Computed values

CaTi2O5 [P-1, No. 2]
functional: PBEsol
remark: doubtful
electron effective mass: 1.32 electron masses

Bi2Sb2S3Te3 [Pm, No. 6], 2D sheet, 2-layer
functional: HSEsol+SOC
remark: doubtful: the gap is so narrow that the bands may be inverted
electron effective mass: 0.14 electron masses

BaSrCa2Zr2Ti2O12 [R3m, No. 160]
functional: LAK
electron effective mass: 1.13 electron masses

Zn3Cd3SnGe5As12 [P1, No. 1]
functional: r2SCAN+rVV10
remark: doubtful: the gap is so narrow that the bands may be inverted
electron effective mass: 0.02 electron masses

Cd2SeS [Pmc21, No. 26]
functional: HSE06
electron effective mass: 0.14 electron masses

LiZrRhSn [F-43m]
functional: N12
electron effective mass: 2.43 electron masses

Na2ScSbSe2S2 [P2/m]
functional: PBEsol
remark: doubtful
electron effective mass: 0.70 electron masses

Sr12SiGe3O4 [Pm]
functional: r2SCAN
electron effective mass: 0.19 electron masses

α-ZrNCl [Pmmn], sheet, 1 layer
functional: r2SCAN+D3(BJ)
electron effective mass: 0.37 electron masses

BaSrCuSi2O7 [P21]
functional: r2SCAN
remark: doubtful
electron effective mass: 2.19 electron masses

CuBSTe [I212121, No. 24]
functional: PBEsol
remark: doubtful: two programs disagree under PBEsol
electron effective mass: 0.40 electron masses

Sr6TeSe2I6 [C2/m, No. 12]
functional: rMS-RPBEl
remark: doubtful
electron effective mass: 0.77 electron masses